Simulation summary

CuAg3La2 (Cm) / DFT-PBEsol / ΔH_f: -0.2 eV atom⁻¹
CuCo7 (Fm-3m) / DFT-r2SCAN / ΔH_f: 0.0 eV atom⁻¹